Calculated properties

Crystal; Symmetry; Case; Theory; Result
C1 Hf5 N4; R-3m; biaxially strained by -2.4% in the (0001) plane; DFT-PBE; "density of states within about 0.2 eV of the Fermi level 0.262 states/eV per atom; energy relative to the unstrained cell 21.71 meV/atom; mean in-plane stress, positive in tension -12.44 GPa"
YMn8Fe4; I4/mmm; -; DFT-PBE; volume 12.5 Å³ per atom
Al1 Ga2 P2 Sb1; P3m1; -; PET-MAD-S 1.6 (machine-learned potential); bulk modulus 67 GPa
Ba1 Hf1 O6 Sr1 Ta1; F-43m; -; MACE-MPA-0 (machine-learned potential); volume 14.2 Å³ per atom
Ag1 Pt1 Sn2; P-3m1; constrained to the PtCuSn2 lattice; optB86b-vdW; "density of states within about 0.2 eV of the Fermi level 0.388 states/eV per atom; mean Fermi velocity 8.633 10⁵ m/s"
Bi2 I2 O1 S1; P-4m2; -; r2SCAN+D4; formation energy -0.72 eV per atom
B6 La1; Pm-3m; biaxially strained by +3% in the (001) plane; DFT-PBE; density of states within about 0.2 eV of the Fermi level 0.137 states/eV per atom
α-NiS; P63/mmc; -; DFT-PBE; "density of states within about 0.2 eV of the Fermi level 0.673 states/eV per atom; mean Fermi velocity 3.272 10⁵ m/s; Drude plasma energy (mean over directions) 4.465 eV; Drude plasma energy (in the basal plane) 3.830 eV; Drude plasma energy (along c) 5.519 eV; resistivity times mean free path, ρλ (mean over directions) 11.16 10⁻¹⁶ Ω m²"